Simulation summary

formula; case; method; remark; principal ²⁹Si hyperfine value (smallest in size) [MHz]; principal ²⁹Si hyperfine value (middle in size) [MHz]; principal ²⁹Si hyperfine value (largest in size) [MHz]
silicon; Sb on a lattice site paired with a C interstitial defect (Sb_Si–C_i), charge 0, spin 1/2, about Cs symmetry, nucleus: Si with 3 Si at 2.35 to 2.37 Å and 1 Sb at 2.66 Å, 5.86 Å from the atom with the most spin; DFT-HSE06; the isotropic part lacks core polarization; -82.7; -83.2; -115